Br6MnZr [P-31c] by r²SCAN+U+rVV10 -> electron density of states mass 9.7 m_e, effective density of conduction states at 300 K 7.6e+20 per cm³, distance to the next conduction band of its spin 0.01 eV, hole mass 8.8 m_e, hole density of states mass 15 m_e, effective density of valence states at 300 K 1.5e+21 per cm³
LiO8SbTa2 [Cmmm] by r2SCAN -> electron density of states mass 0.98 m_e, effective density of conduction states at 300 K 2.4e+19 per cm³, distance to the next conduction band 1.60 eV, hole mass 1.9 m_e, hole density of states mass 1.8 m_e, effective density of valence states at 300 K 6.3e+19 per cm³
gamma-ferric oxyhydroxide [Cmcm] by r²SCAN+U -> electron density of states mass 6.3 m_e, effective density of conduction states at 300 K 3.9e+20 per cm³, distance to the next conduction band of its spin 0.00 eV, hole mass 2.7 m_e, hole density of states mass 6.7 m_e, effective density of valence states at 300 K 4.4e+20 per cm³
CdCsGeRb [Amm2] by r2SCAN -> electron density of states mass 0.36 m_e, effective density of conduction states at 300 K 5.4e+18 per cm³, distance to the next conduction band 0.44 eV, hole mass 1.5 m_e, hole density of states mass 1.7 m_e, effective density of valence states at 300 K 5.5e+19 per cm³
CaGeTe2 [R-3m] by r²SCAN+rVV10 -> electron density of states mass 1.1 m_e, effective density of conduction states at 300 K 2.7e+19 per cm³, distance to the next conduction band 0.00 eV, hole mass 0.82 m_e, hole density of states mass 1.0 m_e, effective density of valence states at 300 K 2.5e+19 per cm³
BaNiO2 [Cmcm] by r²SCAN+U -> electron density of states mass 1.8 m_e, effective density of conduction states at 300 K 5.9e+19 per cm³, distance to the next conduction band 0.04 eV, hole mass 1.7 m_e, hole density of states mass 3.2 m_e, effective density of valence states at 300 K 1.4e+20 per cm³
Hf2N2O [C2] by r2SCAN -> electron density of states mass 3.7 m_e, effective density of conduction states at 300 K 1.8e+20 per cm³, distance to the next conduction band 0.07 eV, hole mass 2.7 m_e, hole density of states mass 4.5 m_e, effective density of valence states at 300 K 2.4e+20 per cm³
CeCs2Li2S4 [C2/m] by r²SCAN+rVV10 -> electron density of states mass 27 m_e, effective density of conduction states at 300 K 3.5e+21 per cm³, distance to the next conduction band 0.01 eV, hole mass 1.4 m_e, hole density of states mass 1.4 m_e, effective density of valence states at 300 K 4.3e+19 per cm³
BaF9Fe2Na [P21/c] by r²SCAN+U -> electron density of states mass 38 m_e, effective density of conduction states at 300 K 5.9e+21 per cm³, distance to the next conduction band of its spin 0.01 eV, hole mass 15 m_e, hole density of states mass 9.2 m_e, effective density of valence states at 300 K 7.1e+20 per cm³
MnIn2F8 [C2/m] by r²SCAN+U -> electron density of states mass 0.51 m_e, effective density of conduction states at 300 K 9.1e+18 per cm³, distance to the next conduction band of its spin 2.17 eV, hole mass 10 m_e, hole density of states mass 7.7 m_e, effective density of valence states at 300 K 5.4e+20 per cm³
As2F14H2Mg [P-1] by r²SCAN+rVV10 -> electron density of states mass 0.95 m_e, effective density of conduction states at 300 K 2.3e+19 per cm³, distance to the next conduction band 0.91 eV, hole density of states mass 31 m_e, effective density of valence states at 300 K 4.3e+21 per cm³, distance to the next valence band 0.00 eV
KCeF4 [Pnma] by r²SCAN+U -> electron density of states mass 33 m_e, effective density of conduction states at 300 K 4.7e+21 per cm³, distance to the next conduction band of its spin 0.00 eV, distance to the conduction bottom of the other spin 0.87 eV, hole density of states mass 22 m_e, effective density of valence states at 300 K 2.6e+21 per cm³
InMgS4V [Imma] by r2SCAN -> electron density of states mass 2.0 m_e, effective density of conduction states at 300 K 7.3e+19 per cm³, distance to the next conduction band of its spin 0.34 eV, hole mass 2.9 m_e, hole density of states mass 4.6 m_e, effective density of valence states at 300 K 2.5e+20 per cm³
Rb2S3V [C2/m] by r²SCAN+rVV10 -> electron density of states mass 3.2 m_e, effective density of conduction states at 300 K 1.5e+20 per cm³, distance to the next conduction band 0.42 eV, hole mass 4.1 m_e, hole density of states mass 8.4 m_e, effective density of valence states at 300 K 6.2e+20 per cm³
Br8Cs3NaRb4 [R-3m] by r²SCAN+rVV10 -> electron density of states mass 0.39 m_e, effective density of conduction states at 300 K 6.1e+18 per cm³, distance to the next conduction band 0.83 eV, hole mass 3.8 m_e, hole density of states mass 8.7 m_e, effective density of valence states at 300 K 6.4e+20 per cm³
Cl2O2PrSm [P4mm] by r2SCAN -> electron density of states mass 0.53 m_e, effective density of conduction states at 300 K 9.7e+18 per cm³, distance to the next conduction band 0.43 eV, hole mass 2.4 m_e, hole density of states mass 12 m_e, effective density of valence states at 300 K 1e+21 per cm³
scandium fluoride [P6/mmm] by r2SCAN -> electron density of states mass 3.9 m_e, effective density of conduction states at 300 K 2e+20 per cm³, distance to the next conduction band 0.04 eV, hole mass 4.1 m_e, hole density of states mass 11 m_e, effective density of valence states at 300 K 9.7e+20 per cm³
CuIrO6Sr [C2] by r2SCAN -> electron density of states mass 7.9 m_e, effective density of conduction states at 300 K 5.6e+20 per cm³, distance to the next conduction band of its spin 0.04 eV, hole mass 9.3 m_e, hole density of states mass 10 m_e, effective density of valence states at 300 K 8e+20 per cm³
magnesium aluminate spinel [Fd-3m] by r2SCAN -> electron density of states mass 0.40 m_e, effective density of conduction states at 300 K 6.2e+18 per cm³, distance to the next conduction band 2.79 eV, hole mass 3.7 m_e, hole density of states mass 16 m_e, effective density of valence states at 300 K 1.6e+21 per cm³
CaFe2NpO6 [P1] by r²SCAN+U -> electron density of states mass 12 m_e, effective density of conduction states at 300 K 1.1e+21 per cm³, distance to the next conduction band of its spin 0.01 eV, distance to the conduction bottom of the other spin 0.18 eV, hole mass 9.9 m_e, hole density of states mass 9.9 m_e
AgCsK2S2 [Pnnm] by r²SCAN+rVV10 -> electron density of states mass 0.58 m_e, effective density of conduction states at 300 K 1.1e+19 per cm³, distance to the next conduction band 1.04 eV, hole mass 2.5 m_e, hole density of states mass 6.1 m_e, effective density of valence states at 300 K 3.8e+20 per cm³
Cl9Cs3V2 [P63/mmc] by r²SCAN+U+rVV10 -> electron density of states mass 4.2 m_e, effective density of conduction states at 300 K 2.1e+20 per cm³, distance to the next conduction band of its spin 0.05 eV, hole mass 11 m_e, hole density of states mass 9.3 m_e, effective density of valence states at 300 K 7.2e+20 per cm³
YMoB4 [Pbam] by r2SCAN -> electron density of states mass 1.7 m_e, effective density of conduction states at 300 K 5.6e+19 per cm³, distance to the next conduction band 0.02 eV, hole mass 0.48 m_e, hole density of states mass 1.4 m_e, effective density of valence states at 300 K 4.1e+19 per cm³
Hg3Rb2S8Sn2 [P21/c] by r²SCAN+rVV10 -> electron density of states mass 0.42 m_e, effective density of conduction states at 300 K 6.8e+18 per cm³, distance to the next conduction band 0.52 eV, hole mass 5.2 m_e, hole density of states mass 9.3 m_e, effective density of valence states at 300 K 7.1e+20 per cm³